DFT results

Compound; Symmetry; System; Method; Lattice thermal conductivity within one 100 nm grain (a) [W/(m K)]; Lattice thermal conductivity within one 100 nm grain (b) [W/(m K)]; Lattice thermal conductivity within one 100 nm grain (c) [W/(m K)]
barium nickel vanadate; R-3, rhombohedral; temp. 300 K; r2SCAN+U; 3.5; 3.5; 1.5
copper indium selenide; P3m1, trigonal; temp. 300 K; r2SCAN+rVV10; 3.0; 3.0; 1.5
ordered BaTe0.8Se0.2; Immm, orthorhombic; temp. 600 K; r2SCAN+rVV10; 1.7; 1.8; 1.5
Fe2 Nd2 O3 Se2; I4/mmm, tetragonal; temp. 600 K; r²SCAN; 2.5; 2.5; 0.57
alpha-dimanganese silicate; -; temp. 300 K; r2SCAN+U; 1.8; 3.5; 3.5
As2 Ba3 P1; P-62m, hexagonal; temp. 300 K; r2SCAN+rVV10; 1.8; 1.8; 1.9
iron thiogallate; I-42m, tetragonal; temp. 300 K; r²SCAN; 8.1; 8.1; 5.5
K2Zr(BO3)2; R-3m; at 600 K; r²SCAN; 2.4; 2.4; 1.0
Ca2TiO4; Pnma; at 300 K; r²SCAN; 2.9; 5.2; 5.0
Ba1 O6 W2; C2/m, monoclinic; temp. 600 K; r2SCAN+U; 2.0; 2.1; 1.0
zinc titanium nitride; Pna2_1, orthorhombic; temp. 600 K; r²SCAN; 5.9; 5.8; 6.5
brownmillerite Ca2MnGaO5; Pnma, orthorhombic; temp. 600 K; r2SCAN+U; 2.3; 1.9; 2.3
Co1 La1 O4 Sr1; I4mm, tetragonal; temp. 300 K; r2SCAN+U; 5.2; 5.2; 3.9
B2 Ba1 Ga2 O7; Cmcm, orthorhombic; temp. 300 K; r²SCAN; 2.3; 2.8; 3.6
α-zinc borate phosphate; -; temp. 600 K; r²SCAN; 1.1; 1.0; 1.3
Nb4 O15 Sr5; P-3c1, trigonal; temp. 300 K; r²SCAN; 1.9; 1.9; 1.6